Simulation summary

| formula | case | theory | ¹⁷O principal hyperfine coupling constant (smallest in magnitude) [MHz] | ¹⁷O HFC principal value Aii (second largest in magnitude) [MHz] | principal component of A(¹⁷O) with the largest absolute value [MHz] | core-polarization contribution to the ¹⁷O isotropic hyperfine coupling constant [MHz] |
|---|---|---|---|---|---|---|
| m-HfO2 | Nb_{Hf}-Sc_{Hf} pair, charge +1, spin 1/2, about C1 symmetry, nucleus: O with 3 Hf at 2.03 to 2.16 Å, 2.83 Å from the atom with the most spin | HSE06 | 0.54 | 0.92 | -19.8 | 5.70 |
| α-Al2O3 | C_{Al}-Y_{Al} pair, charge +2, spin 1/2, about C1 symmetry, nucleus: O with 2 Al at 1.76 to 1.81 Å and 1 Y at 2.02 Å, 2.39 Å from the atom with the most spin | HSE06 | -3.00 | -3.25 | -38.1 | 9.37 |